Within DFT-r2SCAN, the (101) surface plane of HoCo2Si2 [I4/mmm, tetragonal] (terminated by half a plane of Ho over Co) is found to have an azimuthally averaged tensile surface stress of 0.5 N/m.

Within r2SCAN with HSE06 band edges, interstitial H in type-II clathrate Ge [Fd-3m] (remark: further charges may be stable) is found to have a zero-phonon line for hole capture in charge state -1 of 1.18 eV, a relaxation energy E_rel (hole capture, initial charge -1) of 0.26 eV, a luminescence band maximum for radiative capture of a hole by the defect with charge -1 of 0.92 eV and an emission FWHM at 300 K for hole capture in charge state -1 of 0.29 eV.

Ru on Ga's site in wurtzite GaN [P63mc] was studied in r2SCAN with HSE06 band edges (remark: further charges may be stable), where its triple donor level (+3/+2) above E_v equals 0.14 eV, its triple donor level (+3/+2) below E_c equals 3.06 eV, its double donor level (+2/+1) above E_v equals 0.70 eV, its double donor level (+2/+1) below E_c equals 2.50 eV, its donor level (+1/0) above E_v equals 2.34 eV and its donor ionization energy (+1/0) equals 0.85 eV.

Within r2SCAN with HSE06 band edges, Se on Hg's site in defect chalcopyrite HgAl2Se4 [I-4] is found to have a number of unpaired electrons (q = +2) of 0.00, a number of unpaired electrons (q = +1) of 1, a number of unpaired electrons (q = 0) of 0.00 and a number of unpaired electrons (q = -2) of 0.00.

The (10-10) surface plane of Zr5Sb3S [P63/mcm, hexagonal] (terminated by Sb over Zr) was studied in DFT-r2SCAN, where its surface energy equals 1.26 J/m^2.

Within r2SCAN with HSE06 band edges, Zr substituting for Sc in Sm2CoScO6 [P21/c, monoclinic] (growth conditions most conducive to defect formation) (remark: further charges may be stable) is found to have a charge-state +1 formation energy (E_F at the VB maximum) of -1.90 eV.

An interstitial H atom in Ca2Zr3O8 [C2/m, monoclinic] was studied in DFT-HSE06, where its transition level (+1/−1) above E_v equals 4.40 eV and its transition level (+1/−1) below E_c equals 0.99 eV.

The (201) surface of BaPd2S4 [P21/m] (ending in S (out of 3 S) over S, 2 S (out of 3 S) and BaPd, from the bulk band edges) was studied in DFT-HSE06, where its VBM depth below vacuum equals 5.64 eV.

The (101) surface plane of BiInS3 [P21/m, monoclinic] (terminated by S over S and In) was studied in r2SCAN+rVV10, where its surface energy equals 0.39 J/m^2.

Within r2SCAN+rVV10, the (103) surface plane of BiSbSe3 [Pnma, orthorhombic] (terminated by Se over Se, Se, BiSb (out of BiSbSe) and BiSbSe, from the bulk band edges) is found to have an electron affinity χ of 4.28 eV.

The (110) surface of ZnMn2S4 [Fd-3m] (ending in S over Mn and, on the other side, ending in ZnMnS2 over S) was studied in DFT-r2SCAN, where its average surface energy of the two slab faces equals 0.66 J/m^2 and its average of the principal surface stresses (mean of both faces, tension positive) equals 0.2 N/m.

Within r2SCAN+U, rhombohedral CoZrF6 [R-3] is found to have a formation energy relative to the convex hull of 21 meV per atom and a mass density of 3.64 g/cm³.

Within r2SCAN+rVV10, the (001) surface of In2BiSb [I-42d] (ending in half a plane of In over BiSb) is found to have a surface energy of 0.57 J/m^2.

Within DFT-HSE06, Sn on In's site in In2MoO4(TeO3)2 [P21/c] (site 4e at 0.18 0.74 0.13) is found to have a donor level (+1/0) above E_v of 3.18 eV, a donor ionization energy (+1/0) of 0.74 eV, an acceptor ionization energy (0/−1) of 3.58 eV and an acceptor level (0/−1) below E_c of 0.34 eV.

Within r2SCAN with HSE06 band edges, Mg substituting for Al in AlVO4 [I-4, tetragonal] (remark: further charges may be stable) is found to have a number of unpaired electrons (q = 0) of 1 and a number of unpaired electrons (q = -1) of 0.00.

Within r2SCAN with HSE06 band edges, C substituting for As in chalcopyrite BeSnAs2 [I-42d, tetragonal] is found to have an acceptor ionization energy (0/−1) of 0.03 eV and an acceptor level (0/−1) below E_c of 1.31 eV.

Within DFT-HSE06, the Al–Al complex (Al_{Ge}–Al_{Ge}) in α-quartz GeO2 (remark: the host may rearrange around Al_Ge–Al_Ge(0)) is found to have a metastable acceptor ionization energy (0/−1) of 1.47 eV and a metastable acceptor level (0/−1) below E_c of 4.00 eV.

The (101) surface plane of Mg5Pt4Au [P4/mmm, tetragonal] (terminated by MgPt over MgPt and MgAu) was studied in DFT-r2SCAN, where its azimuthally averaged tensile surface stress equals 1.0 N/m.

Within DFT-r2SCAN, the (114) surface plane of Ta6MoIr [I4/mmm, tetragonal] (terminated by Ta6MoIr over Ta6MoIr) is found to have a vacuum work function of 4.70 eV.

A vacancy of Si next to interstitial O in zinc-blende SiGe [F-43m] (an ordered alloy) was studied in DFT-r2SCAN (remark: v_Si–O_i(-1) can rearrange into a lower defect; v_Si–O_i(-2) can rearrange into a lower defect), where its double acceptor level (−1/−2) above E_v equals 0.69 eV.

Within DFT-r2SCAN, the (011) surface of Zr5Pd9P7 [Amm2] (ending in Zr over PdP (out of ZrPdP) and P) is found to have a vacuum work function of 3.61 eV.

Within DFT-r2SCAN, the (110) surface of rock-salt InSe [Fm-3m] (ending in InSe over InSe) is found to have a surface energy of 0.22 J/m^2.

Within DFT-HSE06, the (100) surface of AgV3O8 [P21/m] (ending in O over V, from the bulk band edges) is found to have a VBM depth below vacuum of 7.33 eV.

Mn substituting for Ge in BeCdGe2P4 [I-4, tetragonal] (crystallographic site 2d, (x, y, z) = (0, 0.5, 0.75)) was studied in r2SCAN with HSE06 band edges, where its acceptor ionization energy (0/−1) equals 0.94 eV, its acceptor level (0/−1) below E_c equals 0.78 eV, its double acceptor level (−1/−2) above E_v equals 1.48 eV and its double acceptor level (−1/−2) below E_c equals 0.24 eV.